First-principles data

Compound, Space group, System, Functional, Remark, Result
GaAs, -, "Ga-As pair (Ga_As–As_Ga), charge 0, atom: Ga with 3 Ga at 2.38 to 2.39 Å and 1 As at 2.49 Å, part of the defect", DFT-r2SCAN, -, net Bader charge on Ga in the ground state 0.08 e; change in Ga Bader charge relative to the perfect crystal -0.59 e
zinc-blende Si0.5Ge0.5, F-43m, "Ni replacing Si, an ordered alloy, charge +1, spin 1/2, about C3v symmetry, nucleus: Ni with 4 Ge at 2.31 to 2.35 Å, part of the defect and with the most spin", DFT-HSE06, "transition-metal guests' couplings missed their lab check; sensitive to the k-mesh; rough, as it's sensitive to the k-mesh; the orbital term is left out, and may be large", ⁶¹Ni anisotropic hyperfine interaction constant b (A_∥ = a + 2b) -26.6 MHz
inward fluorine diffusion at NiSi2(111) (Si-terminated), -, "most weakly bound F adatom at a coverage of 9.8 atoms/nm² (5 per cell), the rest remaining adsorbed, from its most stable surface site to its most stable subsurface site within 2.58 Å of the surface", r²SCAN+rVV10 on rescaled rev-vdW-DF2 geometries, "not checked against measurements; metastable, as a structure with another adatom moved lies lower; a lower minimum on the outer side makes the barrier from there higher; the saddle leads to a state with another adatom moved", overall ΔE‡ (no ZPE correction) 2.56 eV
gaseous TiF(NH3), -, name: amminefluorotitanium, binary-encounter-Bethe (BEB) theory on G0W0 levels//ωB97X-D3(BJ), not checked against measurements; a ground state's spin is unsure, 8 eV total electron ionisation (EI) cross-section 1.02 Å²; 10 eV total electron ionisation (EI) cross-section 1.82 Å²; 12 eV total electron ionisation (EI) cross-section 2.46 Å²; 15 eV total electron ionisation (EI) cross-section 3.57 Å²; 20 eV total electron ionisation (EI) cross-section 5.24 Å²; 30 eV total electron ionisation (EI) cross-section 7.56 Å²
CoCl2* → CoCl* + Cl* on Si-precovered Co/Si-terminated CoSi(100) (13.7 Si/nm²), -, cell cross-section 1.17 nm^2, harmonic transition-state theory on rev-vdW-DF2, this method missed its lab check on clean surfaces' barriers; it may split as it lands; the saddle has no imaginary mode on a rigid slab, lg(k_fwd/s⁻¹) at 200 °C 11.9; lg(k_fwd/s⁻¹) at 300 °C 12.0; lg(k_fwd/s⁻¹) at 400 °C 12.1
CuAu-ordered Ga0.5Al0.5As, -, "interstitial Ni, chemically ordered alloy, elemental reservoirs (Δμ_i = 0 for all species)", DFT-HSE06, a lower state may be missing; a hybrid suits this metal reservoir poorly; not checked against measurements, defect formation energy at mid-gap 1.20 eV; thermodynamically stable charge state at E_F = E_VBM + E_g/2 0.00 e; formation energy at the VBM for charge state +1 0.51 eV; formation energy at the VBM for charge state 0 1.20 eV
a 6-atom In cluster on α-cristobalite SiO2(101) with 2.4 OSiMe3 and 2.4 OH per nm², -, "lowest form found, unreacted with the surface", HSE06+D3(BJ)//r²SCAN+rVV10, the same calculation in r2SCAN+rVV10 missed its lab check; an atom lies within the surface; may include a change of the surface itself; includes the cost of raising sunken adatoms to the surface, cluster binding energy per atom vs. separated adatoms on the surface (positive = bound) 0.84 eV
"TiN(100) with each replaced N exchanged for 2 O, 1.4 per nm², starting from the bare surface", -, "recoil ejection of TiO2 from the surface, one trajectory at a recoil energy of 13.15 eV, collective outward-normal kick to TiO2 including bridging ligands, 4 Ti-N and 4 O-Ti surface bonds, Ti 1.65 Å below the highest atom, 0.71 nm² cell, 0 K", r²SCAN molecular dynamics, -, magnetization integrated over the atomic spheres of the TiO2 at 97.62 fs 0.65 μB; magnetization integrated over the atomic spheres of the TiO2 at 122.35 fs 0.34 μB; magnetization integrated over the atomic spheres of the TiO2 at 151.57 fs 0.17 μB
monoclinic ZrO2, P21/c, "H-Cl pair (H_i–Cl_O), charge +1, spin 1/2, on the O site with 3 Zr at a mean 2.09 Å, about C1 symmetry, nucleus: O with 4 Zr at 2.15 to 2.25 Å, 2.17 Å from the atom with the most spin", DD-PBE0 on HSE06 geometries, this charge is never the stable one, isotropic hyperfine parameter a for ¹⁷O 0.32 MHz; anisotropic ¹⁷O hyperfine coupling constant b (A∥ = a + 2b) -3.08 MHz; nuclear quadrupole coupling constant of ¹⁷O -1.10 MHz; local spin population from Voronoi analysis 0.038 electrons
"Zn-doped 4H-SiC (P6₃mc, 1.3×10²¹ cm⁻³, 2.78% of Si sites substituted)", -, "r2SCAN cell dimensions of the dopant-free crystal, periodic neutral dopants, h site 4-fold coordinated by C, local point group 3m, spin-orbit effects excluded", HSE06 on r²SCAN geometries, "not checked against measurements; another form is close in energy, and other methods may prefer it", "unfolded valence-band group velocity relative to the undoped host at the one-hole-per-dopant Fermi level 0.89; spectral weight kept by the valence band after unfolding, at the nominal E_F for one hole per dopant 65 %; share of the band on Zn in the valence band at the level that one hole per dopant would reach 4.6 %; pristine-crystal projected weight of the VB on the substituted atom at the level one hole per dopant would reach 0.7 %"
GaN, -, "Zn-F pair (Zn_Ga–F_N), charge 0, spin 1/2, about C1 symmetry, nucleus: N with 4 Ga at 1.94 to 1.96 Å, 1.96 Å from the atom with the most spin, the lower in isotropic coupling's size of 2 such", DFT-HSE06, this charge is never the stable one, isotropic part of the nitrogen-14 hyperfine tensor 26.1 MHz; axial part b of the ¹⁴N hyperfine interaction (A∥ = a_iso + 2b) 2.60 MHz; ¹⁴N quadrupole coupling constant e²qQ/h -0.19 MHz; EFG asymmetry parameter η 0.24; local spin population from Voronoi analysis 0.059 electrons; s-projected spin magnetization within the atom's PAW sphere 0.009 electrons
amorphous In-Ga-Zn-O (In:Ga:Zn = 10:1:1), -, "In atom (neighbours O at 2.11, 2.14, 2.15, 2.25 and 2.31 Å; H at 1.87 Å; nearest metal In at 2.95 Å; 1.87 Å from the defect) at interstitial H (charge -1; as H on metal; nearest metals In at 1.9 Å, In at 2.2 Å, Ga at 2.9 Å, Zn at 2.9 Å and In at 3.1 Å)", DFT-r2SCAN, "not checked against measurements; a learned potential made the glass; usually not the lowest form at this charge; without the cell's charged background, about 0.2 eV higher per unit of positive charge; with the core hole its sign may differ", In 1s XPS binding energy shift (initial-state approximation) referenced to the mean of all In sites in the defect-free film 0.15 eV; initial-state In 1s core-level shift (CLS) from the same atom's binding energy in the pristine structure 0.27 eV
amorphous InGaZnO4 (cooled at 3 K/ps), -, "Ga atom (bonded to 4 O; 3.70 Å from the defect) at an O vacancy (charge +2; the missing O was bonded to 1 In, 1 Ga and 1 Zn; nearest metals In at 2.1 Å, Ga at 2.4 Å, Zn at 2.7 Å, Ga at 3.6 Å and Ga at 3.7 Å)", HSE06 on r²SCAN geometries, such values missed their lab check; a learned potential made the glass; includes a lasting rearrangement of the glass, ⁷¹Ga quadrupolar coupling constant C_Q 13.2 MHz
clean Cu(100), -, "reaction ZnEt2 → ZnEt* + Et* (dissociative adsorption), periodic surface cell, 1.01 nm²", r²SCAN+rVV10, -, "zero-point vibrational contribution to the energy of reaction, with the separated reactants as the zero of energy and the product as the final state -0.03 eV"
amorphous In-Ga-Zn-O (In:Ga:Zn = 1:1:4), -, "O atom (bonded to 1 In, 1 Ga and 1 Zn; to 1 In, 1 Ga and 2 Zn without the defect; 3.20 Å from the defect) at interstitial H (charge -1; as a hydroxyl; nearest metals Zn at 2.3 Å, Zn at 2.5 Å, Zn at 2.5 Å, Zn at 2.6 Å and Ga at 2.9 Å)", DFT-r2SCAN, "not checked against measurements; a learned potential made the glass; it may ionize in a larger cell; metals trap two of the electrons, and in HSE06 such forms are almost never as stable as charge +1; includes a lasting rearrangement of the glass; without the cell's charged background, about 0.2 eV higher per unit of positive charge; with the core hole its sign may differ", O 1s XPS binding energy shift (initial-state approximation) referenced to the mean of all O sites in the defect-free film -0.24 eV; initial-state O 1s core-level shift (CLS) from the same atom's binding energy in the pristine structure -0.62 eV
Mo substituting for one Al atom at a depth of 2.1 Å in Al/Ru-terminated RuAl(110), -, -, RPBE on rescaled rev-vdW-DF2 geometries, the same calculation in rev-vdW-DF2 missed its lab check on pure metals, "substitutional formation energy E_form (Mo supplied by solid molybdenum, Al removed to solid aluminum) 0.54 eV; segregation energy E_seg with respect to the same type of site at a depth of 4.2 Å (negative if this site is favoured) -0.03 eV"